Calculated properties

As vacancy near the interface of In0.5Al0.5As strained in-plane to the In0.5Ga0.5As(001) lattice, 9.5 Å from interface 2 on the In0.5Ga0.5As side, at a site with 2 Ga and 2 In nearest neighbours by r2SCAN (remark: one site in one model; shallow levels aren't counted) => stable charge state q for EF anywhere in the In0.5Ga0.5As band gap 1 e
gallium mononitride, complex formed by substitutional iron on the gallium site and substitutional scandium on the gallium site (Fe_Ga–Sc_Ga), charge +1, spin 2, about C1 symmetry, nucleus: Sc with 4 N at 2.04 to 2.13 Å, part of the defect, 3.2 Å from the atom with the most spin by HSE06 => Voronoi atomic spin population ρ 0.002 electrons, PAW-sphere s spin population of the atom 0.001 electrons, p-orbital spin population in the atom's PAW sphere -0.001 electrons, Nd↑ − Nd↓ in the atom's PAW sphere 0.001 electrons
calcium difluoride (space group Fm-3m), helium in an interstitial position (He_i), lowest-energy structure on the migration pathway by PBEsol (remark: not checked against measurements) => one third of the trace of the isotropic elastic dipole tensor, Tr(P)/3, in the 0 charge state (positive if the defect expands the lattice) 1.3 eV
protonolysis reaction Ti(NH2)2Br2(g) + NH3(g) → Ti(NH2)3Br(g) + HBr(g) by PBE0-D3(BJ)//ωB97X-D3(BJ) (remark: the same calculation in ωB97M-V missed its lab check on activation energies; the saddle lies below the separated products) => enthalpy of the singlet transition state relative to the separated reactants at 298 K 42.2 kJ/mol
amorphous InGaZnO4 slab bearing 6.9 OH per square nanometer of surface, band of the O-H stretch of hydrogen-bonded OH bonded to Ga and In (one mode per cell) at the reacting site before the step O-ZrCl3* + H2O → O-ZrCl2(OH)* + HCl (earlier: ZrCl4 binds at O-H and loses Cl as HCl), supercell cross-section 1.2 nm² by r2SCAN+rVV10 (remark: such values missed their lab check in r2SCAN+rVV10; one small patch, and a learned potential made the glass; other bonds also changed, which the equation doesn't show; rough for a hydrogen-bonded group) => anharmonic wavenumber estimated from a Morse potential 3111 1/cm
one hafnium atom incorporated on the aluminum sublattice in the outermost plane of the aluminum-terminated (100) face of NiAl by rev-vdW-DF2 (remark: this method missed its lab check on pure metals; the clean slab may be magnetic) => substitution energy of Hf for Al relative to bulk Hf and bulk Al 0.25 eV
NbAl3 (space group I4/mmm), S migration by the interstitial mechanism, at the highest saddle for diffusion within the (001) plane, S next to 4 Al and 2 Nb, host Al displaced off the lattice sites by r2SCAN => QTAIM atomic charge q(S) -1.99 e, S Bader volume 19.5 Å³
β-Ga2O3 (space group C2/m), Li on Ga's site next to Zr on Ga's site, charge +1, spin 1, on the Ga site with 4 O at a mean 1.84 Å and the Ga site with 6 O at a mean 2.00 Å, about C1 symmetry, nucleus: O with 3 Ga at 1.86 to 2.00 Å, 4.95 Å from the atom with the most spin by r2SCAN on HSE06 geometries (remark: in a test radical the isotropic part was over 25% off the all-electron value) => ¹⁷O A_iso -17.9 MHz, electron–nuclear dipolar coupling constant T for ¹⁷O (A∥ = A_iso + 2T) -12.9 MHz
Ru(0001)-p(2×2)-O (θ = 1/4, hcp sites), Ga atom (bonded to 3 Cl, and to O of the surface) of intact adsorbed GaCl3, surface coverage 0.99 nm⁻² by r2SCAN on r2SCAN+rVV10 geometries (remark: at best metastable, as a reacted form is lower) => Bader effective charge of gallium in the ground state 1.66 e, final-state Bader charge of Ga, including the core-hole charge 1.86 e, extra electrons in the adsorbate's Bader volumes with the core hole relative to the ground state (overestimate of charge transfer) 0.60
reaction Mo((CH3)3CN)2(N(CH3)2)2* → Mo((CH3)3CN)2(CH3NCH2)(N(CH3)2)* + H* on Si-terminated Mo5Si3(110) by optB88-vdW//rev-vdW-DF2 (remark: this method puts whole depositions too far uphill) => ΔE of reaction with adsorbates at infinite separation 0.10 eV
amorphous In-Ga-Zn oxide (In:Ga:Zn = 2:1:2), O atom (bonded to 1 In, 2 Ga and 1 Zn; to 1 In, 1 Ga and 1 Zn without the defect; 3.19 Å from the defect) at an O vacancy with one H 2.9 Å away (charge -1; as H on metal; the missing O was bonded to 2 Ga and 1 Zn; the metals nearest to the vacant site are In at 2.1 Å, In at 2.1 Å, Zn at 2.2 Å, Zn at 3.3 Å and Ga at 3.4 Å) by r2SCAN (remark: not checked against measurements; a learned potential made the glass; it may ionize in a larger cell; metals trap two of the electrons, and in HSE06 such forms are almost never as stable as charge +1; includes a lasting rearrangement of the glass; without the cell's charged background, about 0.2 eV higher per unit of positive charge; with the core hole its sign may differ) => initial-state oxygen 1s core-electron binding energy minus its mean value in the film without defects 0.72 eV, O 1s binding energy shift without final-state effects, relative to the same atom in the absence of the defect 0.99 eV
CH3CH(CH2)CH3 adsorbate on the aluminum-terminated (110) face of Al3Ta already covered by 17.2 additional aluminum atoms per square nanometer, cell cross-section 1.4 nm^2 by rev-vdW-DF2 (remark: the surface itself rearranges) => shortest C-Al distance (adsorbate C, surface Al) 2.01 Å, maximum C–C bond distance in the adsorbate 1.54 Å
vacuum-separated HfO2 (001) slab containing 6 cation planes and constructed from the non-centrosymmetric orthorhombic structure (space group Pca2_1), polar direction c, 1×2 lateral cell, positive face capped with 2 OH⁻ and negative face with 2 H⁺, 1 Mg atoms on the Hf sublattice and 1 vacant O site per 52 Å² cell, dopants confined to the outermost cation layer of the positive-polarity face by r2SCAN+rVV10 (remark: not checked against measurements) => average bond-vector distortion on doping, cation layer 1 counted from the P⁺ face 0.39 Å, average bond-vector distortion on doping, cation layer 2 counted from the P⁺ face 0.17 Å, average bond-vector distortion on doping, cation layer 3 counted from the P⁺ face 0.04 Å, average bond-vector distortion on doping, cation layer 4 counted from the P⁺ face 0.01 Å, average bond-vector distortion on doping, cation layer 5 counted from the P⁺ face 0.01 Å, average bond-vector distortion on doping, cation layer 6 counted from the P⁺ face 0.00 Å
aluminium nitride, substitutional tantalum on the aluminum site (Ta_Al), M_tot = 2 μ_B at q = 0, M_tot = 3 μ_B at q = -1 by HISS (remark: the carrier changes its orbital on the way; such barriers missed their lab check, and real ones can be far lower) => electron capture barrier from Marcus theory (initial charge state 0) 0.01 eV
cubic Y₂O₃ (space group Ia3̄), substitutional Mn on the Y site, on the Y site with 6 O neighbours at a mean 2.28 Å, net spin 3 μB at charge +1 and 4 μB at charge 0 by DD-r2SCAN (remark: such values missed their lab check) => reorganization energy in charge state +1, from the optimized geometry of charge state 0 1.50 eV, Huang–Rhys factor in charge state +1, starting from the geometry of charge state 0 33, energy of the effective phonon mode at charge +1, 1D configuration coordinate for the +1/0 transition 42 meV, reorganization energy in charge state 0, from the optimized geometry of charge state +1 1.72 eV, Huang–Rhys factor in charge state 0, starting from the geometry of charge state +1 48, energy of the effective phonon mode at charge 0, 1D configuration coordinate for the +1/0 transition 32 meV
clean Si(001)-(2×1) surface, band of the Ge-N stretch of NH2 bonded to Ge (mixed with the wag of NH2 bonded to Ge; one mode per cell) at the reacting site after the step NH3(g) → NH2* + H* (at neighbouring atoms of two dimers in one row (bare Ge and bare Ge)), supercell cross-section 2.4 nm² by rev-vdW-DF2 (remark: the product may have lower forms) => mean bond length ⟨r⟩ of the stretching bonds 1.880 Å
amorphous HfO2 with 6.7 OH per nm², band of the O-H stretch of OH bonded to Hf and Mo (one mode per cell) at the reacting site after the step O-H* + MoO2Cl2 → O-MoO2Cl* + HCl, 1.2 nm² cell by r2SCAN+rVV10 (remark: such values missed their lab check in r2SCAN+rVV10; one small patch, and a learned potential made the glass; the product may have lower forms) => harmonic wavenumber 3718 1/cm, anharmonic wavenumber estimated from a Morse potential 3525 1/cm, harmonic wavenumber with deuterium substituted for hydrogen 2706 1/cm
β-Si3N4(0001) with 6.0 F and 6.0 NH per nm², after adsorbing 5.3 HF per nm², reaction HF(g) → HF(surface, split or whole), 1.50 nm² cell by RPA@PBEsol//r2SCAN+rVV10 (remark: not checked against measurements; a rebuilt layer, which a real surface needn't reach) => mean ΔE_rxn from zero up to this coverage -0.92 eV
bare Rh(111), ordered monolayer of the phosphonic acid C10H6F17O3P (R-PO(OH)2 → RPO3* + H2, R = 1H,1H,2H,2H-perfluorodecyl), 2.68 molecules per nm², 1 per cell by rev-vdW-DF2 (remark: this kind of calculation missed its lab check) => monolayer thickness (top atom of the uncoated surface to top atom of the molecules, excluding H) 13.3 Å
the reaction TaBr5* → TaBr4* + Br* on Si-terminated TaSi2(10-12) precovered with 6.5 CH3 per nm², 1.53 nm² cell by RPBE//rev-vdW-DF2 (remark: the saddle has no imaginary mode on a rigid slab; the surface itself rearranges; the layer rearranges into a higher form than its reference, and a lower one may exist; getting through the layer probably has a higher barrier) => ETS relative to the gas-phase reactant 2.94 eV
bare In0.5Ga0.5As(110), Mo atom (bonded to 2 O and 2 Cl, and to As of the surface) of intact adsorbed MoO2Cl2, coverage 0.69 per nm² by r2SCAN ΔSCF on r2SCAN+rVV10 geometries (remark: not checked against measurements; the alloy is an ordered stand-in; less sure for a transition metal in a compound) => initial-state component of the Mo 3d5/2 chemical shift with respect to molybdenum bonded to 2 oxygen and 2 chlorine atoms in gaseous MoO2Cl2 -0.35 eV
SiI2OCH(CH3)2* → SiIOCH(CH3)2* + I* on C49 TiSi2(021) (Si-terminated, a < c < b setting) by RPBE//rev-vdW-DF2 (remark: not checked against measurements) => ΔE of reaction with adsorbates at infinite separation -0.70 eV
thermal ALD of Mo on Mo(111) using MoF6 and SiH4, doses: 10 Pa for 2 s then 100 Pa for 10 s, with 5 s purges by a mean-field microkinetic model on rev-vdW-DF2 (worse than guessing on published processes) (remark: this model missed its lab check; some by-products' volatility is assumed; whether it grows is reversed if a metal atom can join or leave the film with one halogen; saturation is unsure, as dense layers rebuild the surface; etching; that may be false, as this functional puts deposition too far uphill) => net Mo GPC at 100 °C -0.31 atoms/nm², net Mo GPC at 200 °C -3.1 atoms/nm²
perovskite-phase BaZrO3 with Al occupying 1 of the Zr sites and F occupying 1 of the O sites in 8 formula units, most stable configuration found, fully relaxed cell, P4 symmetry by DD-PBE0 on r2SCAN+rVV10 geometries (remark: not checked against measurements; its symmetry isn't settled) => calculated Eg 4.97 eV